First-principles data

| Formula | Case | Theory | Remark | Tensile (+) or compressive (−) surface stress along the cell's 5.19 Å axis [N/m] | Transverse surface stress (90° to the 5.19 Å cell axis, tensile > 0) [N/m] | Absolute shear surface stress along the 5.19 Å lattice vector [N/m] |
|---|---|---|---|---|---|---|
| freestanding (112)-oriented tetragonal HfO<sub>2</sub> (P42/nmc) thin film with a thickness of 8 cation layers | hkl for a 3.6 × 3.6 × 5.2 Å cell, ε<sub>biax</sub> = +3%, bare | r2SCAN+rVV10 | not checked against measurements; it may have no barrier to the lower form; only metastable | -5.48 | 1.20 | 0.03 |